Formula  Case  Method  Remark  Bader charge of Mo (ground state) [e]  Bader charge of Mo (with the core hole, counting its charge) [e]  Range of the initial-state Mo 3d5/2 shifts over the like atoms (highest less lowest) [eV]
adsorbate-free Mo(110)  surface Mo atom (bonded to 10 Mo, and to Cl of the adsorbate; level with the adsorbate-free surface's top heavy atom; one of 4 alike) beside the adsorbed product of the step BCl3 → BCl2* + Cl*, adsorption density 0.89 nm⁻²  r2SCAN on r2SCAN+rVV10 geometries  the product may have lower forms  0.11  -0.31  0.08